Crystal	Case	Method	Remark	Classical barrier to electron trapping by the defect in charge state +1, from configuration-coordinate curves [eV]	Marcus barrier for electron capture in charge state +1 [eV]
monoclinic hafnia	substitutional carbon impurity at the oxygen site, on the O site with 3 Hf neighbours at a mean 2.08 Å, net spin 1 μB at charge +1 and 0 μB at charge 0, in a metastable form at charge 0	HSE06	it has rearranged away from the named sites; one charge is never the lowest (negative U); the carrier changes its orbital on the way; such barriers missed their lab check, and real ones can be far lower	0.46	0.14